Simulation summary

orthorhombic Ni5Al3 (space group Cmmm, no. 65), Al_Ni center, position of multiplicity 4 with site point group 2mm, lattice parameter a smaller than b | PBEsol + dilute-defect thermodynamics with r2SCAN vibrations (remark: not checked against measurements) | log10 of the equilibrium defect concentration per lattice site at 400 °C in the stoichiometric crystal: -11.7 | log10 ceq (per lattice site) at 400 °C, Al-rich by 0.2 at.%: -10.4 | log10 ceq (per lattice site) at 400 °C, Ni-rich by 0.2 at.%: -13.0
cubic Al3Li (space group Pm-3m, no. 221), Li_i center, lowest-energy non-dumbbell interstitial found, in an open site | RPBE + dilute-defect thermodynamics with r2SCAN vibrations (remark: not checked against measurements) | log10 of the equilibrium defect concentration per lattice site at 400 °C in the stoichiometric crystal: -14.9 | log10 ceq (per lattice site) at 400 °C, Al-rich by 0.2 at.%: -14.9 | log10 ceq (per lattice site) at 400 °C, Li-rich by 0.2 at.%: -14.8
orthorhombic Rh2Si (space group Pnma, no. 62), Si_Rh center, Wyckoff multiplicity 4, site symmetry .m., lowest-energy configuration found | PBEsol + dilute-defect thermodynamics with r2SCAN vibrations (remark: not checked against measurements) | log10 of the equilibrium defect concentration per lattice site at 400 °C in the stoichiometric crystal: -17.7 | log10 ceq (per lattice site) at 400 °C, Rh-rich by 0.2 at.%: -26.5 | log10 ceq (per lattice site) at 400 °C, Si-rich by 0.2 at.%: -3.1
hexagonal Al5W (space group P6322, no. 182), V_Al center, lowest such form found on a site of symmetry 3.2 and multiplicity 2 | PBEsol + dilute-defect thermodynamics with r2SCAN vibrations (remark: the same calculation in r2SCAN missed its lab check on diffusion in compounds) | log10 of the equilibrium defect concentration per lattice site at 400 °C in the stoichiometric crystal: -12.3 | log10 ceq (per lattice site) at 400 °C, Al-rich by 0.2 at.%: -13.6 | log10 ceq (per lattice site) at 400 °C, W-rich by 0.2 at.%: -10.9
hexagonal Al3Y (space group P63/mmc, no. 194), Y_Al center | RPBE + dilute-defect thermodynamics with r2SCAN vibrations (remark: not checked against measurements) | log10 of the equilibrium defect concentration per lattice site at 400 °C in the stoichiometric crystal: -16.8 | log10 ceq (per lattice site) at 400 °C, Al-rich by 0.2 at.%: -24.4 | log10 ceq (per lattice site) at 400 °C, Y-rich by 0.2 at.%: -2.7
orthorhombic Al2Ti (space group Cmmm, no. 65), V_Ti center, with b the longer of the a and b axes | r2SCAN + dilute-defect thermodynamics with r2SCAN vibrations (remark: this method missed its lab check on diffusion in compounds; uses lower magnetic states in which it wasn't relaxed) | log10 of the equilibrium defect concentration per lattice site at 400 °C in the stoichiometric crystal: -10.5 | log10 ceq (per lattice site) at 400 °C, Al-rich by 0.2 at.%: -6.7 | log10 ceq (per lattice site) at 400 °C, Ti-rich by 0.2 at.%: -14.4
Al2Lu (space group Fd-3m), interstitial Al, Al-Al dumbbell on Al's site, oriented about ⟨10-1⟩ | r2SCAN + dilute-defect thermodynamics with r2SCAN vibrations (remark: not checked against measurements) | log10 of the equilibrium defect concentration per lattice site at 400 °C in the stoichiometric crystal: -29.2 | log10 ceq (per lattice site) at 400 °C, Al-rich by 0.2 at.%: -26.2 | log10 ceq (per lattice site) at 400 °C, Lu-rich by 0.2 at.%: -32.2
tetragonal Ru2Al3 (space group I4/mmm, no. 139), Al_i center, Al-Al dumbbell on the Al site, approximately along ⟨010⟩ | r2SCAN + dilute-defect thermodynamics with r2SCAN vibrations (remark: not checked against measurements; uses lower magnetic states in which it wasn't relaxed) | log10 of the equilibrium defect concentration per lattice site at 400 °C in the stoichiometric crystal: -37.2 | log10 ceq (per lattice site) at 400 °C, Al-rich by 0.2 at.%: -32.6 | log10 ceq (per lattice site) at 400 °C, Ru-rich by 0.2 at.%: -41.9
AuAl2 (space group Fm-3m), interstitial Au, in an open site, not as a dumbbell, lowest such form found | r2SCAN + dilute-defect thermodynamics with r2SCAN vibrations (remark: not checked against measurements) | log10 of the equilibrium defect concentration per lattice site at 400 °C in the stoichiometric crystal: -11.6 | log10 ceq (per lattice site) at 400 °C, Al-rich by 0.2 at.%: -16.5 | log10 ceq (per lattice site) at 400 °C, Au-rich by 0.2 at.%: -6.6
tetragonal tantalum trialuminide (space group I4/mmm, no. 139), Ta_i center, Ta-Al dumbbell on the Al site, approximately along ⟨001⟩, D0_22 structure | RPBE + dilute-defect thermodynamics with r2SCAN vibrations (remark: not checked against measurements) | log10 of the equilibrium defect concentration per lattice site at 400 °C in the stoichiometric crystal: -44.3 | log10 ceq (per lattice site) at 400 °C, Al-rich by 0.2 at.%: -49.9 | log10 ceq (per lattice site) at 400 °C, Ta-rich by 0.2 at.%: -40.1
trigonal Cu2Al3 (space group P-3m1, no. 164), Al_Cu center | RPBE + dilute-defect thermodynamics with r2SCAN vibrations (remark: not checked against measurements) | log10 of the equilibrium defect concentration per lattice site at 400 °C in the stoichiometric crystal: -7.1 | log10 ceq (per lattice site) at 400 °C, Al-rich by 0.2 at.%: -7.1 | log10 ceq (per lattice site) at 400 °C, Cu-rich by 0.2 at.%: -7.1
orthorhombic calcium monosilicide (space group Cmcm, no. 63), V_Ca center | r2SCAN + dilute-defect thermodynamics with r2SCAN vibrations (remark: this method missed its lab check on diffusion in compounds; uses lower magnetic states in which it wasn't relaxed) | log10 of the equilibrium defect concentration per lattice site at 400 °C in the stoichiometric crystal: -10.0 | log10 ceq (per lattice site) at 400 °C, Ca-rich by 0.2 at.%: -17.6 | log10 ceq (per lattice site) at 400 °C, Si-rich by 0.2 at.%: -3.6
ScAl (space group Pm-3m), interstitial Al, Al-Al dumbbell on Al's site, oriented about ⟨1-10⟩ | RPBE + dilute-defect thermodynamics with r2SCAN vibrations (remark: not checked against measurements) | log10 of the equilibrium defect concentration per lattice site at 400 °C in the stoichiometric crystal: -18.7 | log10 ceq (per lattice site) at 400 °C, Al-rich by 0.2 at.%: -17.3 | log10 ceq (per lattice site) at 400 °C, Sc-rich by 0.2 at.%: -20.0
orthorhombic HfAl (space group Cmcm, no. 63), Hf_Al center | PBEsol + dilute-defect thermodynamics with r2SCAN vibrations (remark: not checked against measurements) | log10 of the equilibrium defect concentration per lattice site at 400 °C in the stoichiometric crystal: -8.3 | log10 ceq (per lattice site) at 400 °C, Al-rich by 0.2 at.%: -14.0 | log10 ceq (per lattice site) at 400 °C, Hf-rich by 0.2 at.%: -2.7
cubic trinickel silicide (space group Pm-3m, no. 221), Ni_Si center | RPBE + dilute-defect thermodynamics with r2SCAN vibrations (remark: not checked against measurements; uses lower magnetic states in which it wasn't relaxed) | log10 of the equilibrium defect concentration per lattice site at 400 °C in the stoichiometric crystal: -7.3 | log10 ceq (per lattice site) at 400 °C, Ni-rich by 0.2 at.%: -2.7 | log10 ceq (per lattice site) at 400 °C, Si-rich by 0.2 at.%: -11.9
cubic osmium monosilicide (space group Pm-3m, no. 221), Os_Si center | RPBE + dilute-defect thermodynamics with r2SCAN vibrations (remark: not checked against measurements; uses lower magnetic states in which it wasn't relaxed) | log10 of the equilibrium defect concentration per lattice site at 400 °C in the stoichiometric crystal: -26.5 | log10 ceq (per lattice site) at 400 °C, Os-rich by 0.2 at.%: -17.1 | log10 ceq (per lattice site) at 400 °C, Si-rich by 0.2 at.%: -35.8
Rh (space group Fm-3m), interstitial Rh, in an open site, not as a dumbbell, lowest such form found | RPBE + dilute-defect thermodynamics with r2SCAN vibrations (remark: not checked against measurements) | log10 of the equilibrium defect concentration per lattice site at 400 °C: -36.0
trigonal Ni2Al3 (space group P-3m1, no. 164), V_Al center, mult. 2, site sym. 3m. | RPBE + dilute-defect thermodynamics with r2SCAN vibrations (remark: the same calculation in r2SCAN missed its lab check on diffusion in compounds) | log10 of the equilibrium defect concentration per lattice site at 400 °C in the stoichiometric crystal: -19.1 | log10 ceq (per lattice site) at 400 °C, Al-rich by 0.2 at.%: -19.7 | log10 ceq (per lattice site) at 400 °C, Ni-rich by 0.2 at.%: -18.2
cubic platinum dialuminide (space group Fm-3m, no. 225), Al_Pt center | PBEsol + dilute-defect thermodynamics with r2SCAN vibrations (remark: not checked against measurements) | log10 of the equilibrium defect concentration per lattice site at 400 °C in the stoichiometric crystal: -9.6 | log10 ceq (per lattice site) at 400 °C, Al-rich by 0.2 at.%: -6.4 | log10 ceq (per lattice site) at 400 °C, Pt-rich by 0.2 at.%: -11.3
Al2Ca (space group Fd-3m), Ca on Al's site | PBEsol + dilute-defect thermodynamics with r2SCAN vibrations (remark: not checked against measurements) | log10 of the equilibrium defect concentration per lattice site at 400 °C in the stoichiometric crystal: -9.8 | log10 ceq (per lattice site) at 400 °C, Al-rich by 0.2 at.%: -16.3 | log10 ceq (per lattice site) at 400 °C, Ca-rich by 0.2 at.%: -2.7
cubic Al2Y (space group Fd-3m, no. 227), Y_Al center | PBEsol + dilute-defect thermodynamics with r2SCAN vibrations (remark: not checked against measurements) | log10 of the equilibrium defect concentration per lattice site at 400 °C in the stoichiometric crystal: -11.2 | log10 ceq (per lattice site) at 400 °C, Al-rich by 0.2 at.%: -19.6 | log10 ceq (per lattice site) at 400 °C, Y-rich by 0.2 at.%: -2.7
cubic iridium (space group Fm-3m, no. 225), Ir_i center, Ir-Ir dumbbell on the Ir site, approximately along ⟨100⟩ | RPBE + dilute-defect thermodynamics with r2SCAN vibrations (remark: not checked against measurements) | log10 of the equilibrium defect concentration per lattice site at 400 °C: -51.1
Zr2Si (space group I4/mcm), Si on Zr's site | RPBE + dilute-defect thermodynamics with r2SCAN vibrations (remark: not checked against measurements) | log10 of the equilibrium defect concentration per lattice site at 400 °C in the stoichiometric crystal: -16.6 | log10 ceq (per lattice site) at 400 °C, Si-rich by 0.2 at.%: -2.7 | log10 ceq (per lattice site) at 400 °C, Zr-rich by 0.2 at.%: -35.3
Al4Ca (space group I4/mmm), interstitial Ca, Ca-Ca dumbbell on Ca's site, oriented about ⟨001⟩ | r2SCAN + dilute-defect thermodynamics with r2SCAN vibrations (remark: not checked against measurements) | log10 of the equilibrium defect concentration per lattice site at 400 °C in the stoichiometric crystal: -27.5 | log10 ceq (per lattice site) at 400 °C, Al-rich by 0.2 at.%: -30.9 | log10 ceq (per lattice site) at 400 °C, Ca-rich by 0.2 at.%: -14.5